First-principles data

| crystal | space group | system | expt. | theory | work function [eV] |
|---|---|---|---|---|---|
| Fe5Ga3Ge2 | No. 63 | (110)-oriented surface | - | r²SCAN | 4.60 |
| Y12Ni6Tl | No. 204 | (110)-oriented surface | - | r²SCAN | 3.48 |
| Ni2Pd | No. 71 | (051)-oriented surface | - | r²SCAN | 4.54 |
| orthorhombic W2C | - | (102)-oriented surface | W2C (phase not stated): work function = 4.58 eV (thermionic emission) | GGA-PBEsol | 4.91 |
| La5Ge2C2 | No. 62 | (101)-oriented surface | - | r2SCAN+rVV10 | 2.87 |
| Sc6Se5 | No. 12 | (10-1)-oriented surface | - | r²SCAN | 3.13 |
| A15 Ta3Au | - | (111)-oriented surface | - | r²SCAN | 4.07 |
| Ti2Pt3 | No. 63 | (101)-oriented surface | - | r²SCAN | 4.22 |
| BaIn2 | No. 74 | (011)-oriented surface | - | r²SCAN | 2.70 |
| LiMgPd2 | No. 225 | (221)-oriented surface | - | r²SCAN | 3.70 |
| NdAu2Ge2 | I4/mmm | (102) surface | - | r²SCAN | 4.03 |
| TlPb2Se3 | No. 71 | (105)-oriented surface | - | r2SCAN+rVV10 | 4.85 |